First-principles data

- gaseous pentaethoxotantalum (Ta(OEt)5), C atom (bonded to 3 H and C; one of 5 alike), isolated molecule: PBEsol ΔSCF on r2SCAN+rVV10 geometries (remark: its lab check passed, but lacked some of these elements) vacuum-referenced C 1s core-level binding energy calibrated against one experimental peak 290.33 eV, ΔEB(C 1s) relative to C bound to 4 H in CH4(g) -0.51 eV
- hydroxylated α-quartz SiO2(0001) (9.7 geminal OH/nm²), C atom (in C12H33HfN4; bonded to 3 H and C; C-C 1.51 Å) of reacted Hf(NEtMe)4 (turned into C12H33HfN4 (with H from the slab, on O)), coverage 0.70 per nm²: r2SCAN ΔSCF on r2SCAN+rVV10 geometries (remark: its lab check passed, but had no case like this; other products may be lower) binding energy Eb of the carbon 1s level with respect to the vacuum level of the surface without adsorbates (calibrated to one measured line) 290.67 eV
- bare NiAl(110), C atom (in CF2; bonded to 2 F, and to Ni of the surface) of reacted CF3 (split into CF2 (on Ni) and F (on Al)), coverage 1.08 per nm²: PBEsol ΔSCF on r2SCAN+rVV10 geometries (remark: its lab check passed, but had no case like this; other products may be lower) C 1s binding energy (referenced to the Fermi level, calibrated to one measured line) 287.36 eV
- HfO2(001) (monoclinic, clean surface), C atom (bonded to H and 2 C) of intact adsorbed acetylacetone (enol), coverage 0.95 per nm²: HSE06 ΔSCF on r2SCAN+rVV10 geometries (remark: its lab check passed, but had no case like this; the surface is metastable, as it has a lower form; at best metastable, as a reacted form is lower; a bond of the surface opens) binding energy Eb of the carbon 1s level with respect to the vacuum level of the surface without adsorbates (calibrated to one measured line) 289.45 eV
- uncovered (0001) face of ruthenium, C atom (bonded to H and 2 C, and to Ru of the surface; C-C 1.44 Å, C-surface Ru 2.17 Å; one of 2 alike) of intact adsorbed PhSH, coverage 0.99 per nm²: r2SCAN ΔSCF on r2SCAN+rVV10 geometries (remark: its lab check passed, but had no case like this; at best metastable, as a reacted form is lower) C 1s binding energy (referenced to the Fermi level, calibrated to one measured line) 284.29 eV
- AlN(10-10), with one NH2 on each top Al and one H on each top N, C atom (in C2H6Al; bonded to 3 H and Al; one of 2 alike) of the adsorbed product of the step N-H* + AlMe3 → N-AlMe2* + CH4, coverage 1.08 per nm²: HSE06 ΔSCF on r2SCAN+rVV10 geometries (remark: its lab check passed, but had no case like this; the product may have lower forms) binding energy Eb of the carbon 1s level with respect to the vacuum level of the surface without adsorbates (calibrated to one measured line) 287.78 eV
- (2×1)-reconstructed Si(100) surface with each dimer atom capped by one H, C atom (in C4F5; bonded to 2 F and C; 3.4 Å above the adsorbate-free surface's top heavy atom) of reacted hexafluorobutadiene (split into C4F5 (on Si) and F (on Si)), coverage 0.85 per nm²: r2SCAN ΔSCF on r2SCAN+rVV10 geometries (remark: its lab check passed, but had no case like this; other products may be lower; less sure, as electrons probably drifted into a level that the hole pulls down) binding energy Eb of the carbon 1s level with respect to the vacuum level of the surface without adsorbates (calibrated to one measured line) 293.77 eV
- bare Mo(110), C atom (bonded to 2 N, and to 3 Mo of the surface) of intact adsorbed 1,3-dimethylimidazol-2-ylidene, coverage 0.89 per nm²: RPBE ΔSCF on r2SCAN+rVV10 geometries (remark: its lab check passed, but had no case like this) C 1s binding energy (referenced to the Fermi level, calibrated to one measured line) 284.85 eV